Calculated properties

Q: What does AMSET without the carriers' screening of phonons (r2SCAN's bands fitted to HSE06's, with spin-orbit coupling) give for WSeS (space group P-3m1)?
A: The Seebeck coefficient with 10¹⁹ holes per cm³ at 300 K by AMSET is 287 μV/K, the rate at which polar phonons scatter holes in the pure crystal at 300 K is 1.1 per ps and the share of polar phonons in the pure crystal's scattering of holes at 300 K is 26 %.

Q: What does AMSET without the carriers' screening of phonons (r2SCAN's bands fitted to HSE06's, with spin-orbit coupling) give for YCu2ScTe4 (space group P3m1) (temperature: 300, bands: hse06, carriers: holes, doping: 19)?
A: The Seebeck coefficient with 10¹⁹ holes per cm³ at 300 K by AMSET is 179 μV/K, the peak power factor with holes at 300 K by AMSET is 8.5 μW/(cm K²), the peak power factor with holes at 300 K by AMSET along the best axis is 9.4 μW/(cm K²), the ratio of the best axis's peak power factor with holes at 300 K by AMSET to the worst axis's at that doping is 1.1 and the peak figure of merit with holes at 300 K for an assumed lattice is 0.17.

Q: What does AMSET (r2SCAN's bands fitted to HSE06's, with spin-orbit coupling) give for BeP2Sn (space group #122) (temperature: 300, bands: hse06, carriers: holes, doping: 19)?
A: The Seebeck coefficient with 10¹⁹ holes per cm³ at 300 K by AMSET is 264 μV/K, the peak power factor with holes at 300 K by AMSET is 30.5 μW/(cm K²), the peak power factor with holes at 300 K by AMSET along the best axis is 30.9 μW/(cm K²), the ratio of the best axis's peak power factor with holes at 300 K by AMSET to the worst axis's at that doping is 1.0 and the peak figure of merit with holes at 300 K for an assumed lattice is 0.48.